Calculated properties

| Formula | Case | Theory | Mean bond length ⟨Hf–Cl⟩ [Å] | ⟨r(Hf–OOH)⟩ [Å] | Mean bond length ⟨Hf–Ow⟩ [Å] | nHB donated to outer-shell waters | Number of H-bonds accepted from outer-shell waters |
|---|---|---|---|---|---|---|---|
| aqueous-phase [HfCl(OH)4(H2O)]− | octahedral structure, 2S + 1 = 1 | B3LYP-D4/C-PCM with 12 explicit outer waters | 2.668 | 2.063 | 2.254 | 5 | 8 |
| [HfCl(OH)(H2O)6]²⁺(aq) | snub disphenoid, spin singlet | B3LYP-D4/C-PCM with 12 explicit outer waters | 2.566 | 2.058 | 2.282 | 12 | 3 |